compound	space group	case	method	average DOS within approximately ±0.2 eV of the Fermi level [states/eV per atom]
Mg2AuAg(110) surface	No. 225	18.5 Å film	r2SCAN meta-GGA	0.290